Simulation summary

C16H22Br6F2As2Sn (P-1) | HSE06+D3(BJ) | calculated smallest direct gap: 3.058 eV | hole mass (harmonic mean over directions): 4.018 m_e | shear modulus (Hill average): 3.45 GPa | Young's modulus (Hill average): 9.19 GPa | Poisson's ratio (Hill average): 0.331